Calculations on ZnCuSn6O8 (I4mm) with rev-vdW-DF2 yield a near-Fermi-level density of states (DOS, window half-width ≈ 0.4 eV) of 0.147 states/eV per atom, an electron spin polarization in an energy window around E_F of -3.35 %, a maximum atom-resolved spin moment of 0.173 μB and a ΔE_mix vs. P4mm CuSn₃O₄ and P4mm ZnSn₃O₄ of 7.298 meV per atom.

With DFT-PBE, we obtain for zinc germanium nitride (ZnGeN₂) (P2₁/c, no. 14) a mean Ge–neighbor distance (4 nearest neighbors) of 1.894 angstrom.

With DFT (r2SCAN), we obtain for the point defect Zn_Ti in CsCl-type RuTi (25% Zn-doped) an a of 3.045 angstrom, an average bond length at the dopant site (8 nearest neighbors) of 2.637 angstrom and a per-atom volume change ΔV/V_0 of -2.381 %.

Calculations on a neutral O vacancy (next to 2 Ta and 1 W) in WTaO4 (P-421m) (24-atom cell) with optB88-vdW yield a near-Fermi-level density of states (DOS, window half-width ≈ 0.4 eV) of 0.382 states/eV per atom.

Calculations on the point defect Sᵢ⁰ in CdZn₃S₄ (P3m1, no. 156) (32-atom host supercell) with DFT-PBEsol yield a displacement d_max of the most displaced host atom of 1.111 angstrom.

With WC, we obtain for Sr₂CaPbO (P4/mmm, no. 123) a bulk modulus B of 52 GPa.

With PBE+D3(BJ), we obtain for a 2D sheet of arsenic triselenide (As₂Se₃) (C2/m, no. 12) (2-layer-thick film) a calculated band gap E_g of 0.7 eV. When bulk As2Se3 (amorphous) is measured, the optical gap is 1.73 eV (300 K, bulk glass).

With DFT-PBEsol, we obtain for PtNiSi₂ (Pmn2₁, no. 31) (remark: doubtful: it includes the strain energy of another functional's geometry) a formation enthalpy of -0.6 eV/atom.

Calculations on the (101̄1) surface plane of GaInO₃ (R3̄, no. 148) (film thickness 8.6 Å) with r²SCAN+D3(BJ) yield an electron affinity χ of 4.8 eV.

Calculations on the point defect C_N (next to 4 Ga) in Ga₃AlN₂P₂ (Cm, no. 8) (site fraction 1/8) with DFT (r2SCAN) yield a substitution energy E_sub of 2.0 eV.

With MACE-MPA-0+D3(BJ) (machine-learned potential), we obtain for Mg₂HgZn₃O₆ (C2, no. 5) a transverse sound velocity v_t of the polycrystalline aggregate of 2.379 km s⁻¹ and a θ_D from elastic constants of 341.0 K.

With DFT-PBEsol, we obtain for the point defect As_Bi (site 1 of 2) in Au₂InSnBi₂ (R3m, no. 160) (12.5% As-doped) a near-Fermi-level density of states (DOS, window half-width ≈ 0.4 eV) of 0.411 states/eV per atom.

Calculations on the (100) surface plane of Si₃GeSn₂ (Imm2, no. 44) (4.1 Å film with H-terminated surfaces) with DFT-PBEsol yield a film thickness t between the outermost non-hydrogen atom centers of 2.338 angstrom and a smallest separation between two non-hydrogen atoms of 2.332 angstrom.

With DFT (LDA), we obtain for the (112̄0) surface plane of CuPt-ordered Ga₂AsSb (R3m, no. 160) (film thickness 6.4 Å) an electron affinity χ of 4.8 eV.

Calculations on the (110) surface plane of gallium phosphide (GaP) (film thickness 9.7 Å) with PBEsol+D3(BJ) yield an electron affinity χ of 4.3 eV. Experiment gives it an electron affinity of 3.45 eV (single crystal, (110) face, cleaved surface, approximate preliminary value, photoemission).

Calculations on Mg₂Cd₃SeTe₄ (Cm, no. 8) with DFT-PBE yield a minimum distance between any two atoms of 2.651 angstrom.

Calculations on the (001) surface plane of TiMo₂ (Fmmm, no. 69) (film thickness 13.1 Å) with DFT-PBEsol yield a near-Fermi-level density of states (DOS, window half-width ≈ 0.2 eV) of 1.037 states/eV per atom.

Calculations on the (112̄0) surface plane of RbCd₄As₃ (R3̄m, no. 166) (film thickness 6.7 Å) with DFT-PBEsol yield an average nearest-neighbor distance ⟨d_NN⟩ of 2.760 angstrom, a z_max − z_min of the slab's atomic positions of 4.972 angstrom and a minimum distance between any two atoms of 2.574 angstrom.

With DFT (r2SCAN), we obtain for the point defect As_Si (next to 2 Ni, 1 Pd and 4 Pt) in Pt₃Pd₂Ni₃Si₄ (Pm, no. 6) (site fraction 1/8) a substitution energy E_sub of 1.3 eV.

With DFT-PBE, we obtain for the point defect V_Al⁰ in wurtzite aluminum phosphide (P6₃mc, no. 186) (P-rich limit, 48-atom supercell) (remark: doubtful: it includes the strain energy of another functional's geometry) a defect formation energy of 3.8 eV.

Calculations on AgCuIn₄ (I422, no. 97) with DFT (LDA) yield a formation enthalpy of 0.0 eV/atom.

With DFT-PBE, we obtain for the (001) surface plane of germanium (Ge) (P4₃2₁2, no. 96) (7.1 Å film with H-terminated surfaces) an electron affinity χ of 3.7 eV.

Calculations on the (100) surface plane of Co₂HfSi₂ (I4/mmm, no. 139) (film thickness 3.7 Å) with DFT-PBEsol yield an electron work function of 4.7 eV.

Calculations on the (101̄0) surface plane of dihafnium sulfide (Hf₂S) (P6₃/mmc, no. 194) (film thickness 11.7 Å) with PET-OMAD-S (machine-learned potential) yield a surface energy σ of 2.0 J/m2.